Computed values

- CaLaZnIn, (110) film, about 8 Å thick: HSE06 WF 3.5 eV
- orthorhombic CrGa₂Sb₂ (chromium gallium antimonide) (space group Ibam), (010) surface plane, 17.5 Å film: r2SCAN WF 4.8 eV
- hexagonal intermetallic AgAl(0001) surface (space group P6₃/m), 9.4 Å film: r2SCAN WF 4.3 eV
- tetragonal intermetallic Co₂AgAl₃(110) surface (space group P4/mmm), 4.0 Å film: MS-PBEl (remark: doubtful) WF 4.5 eV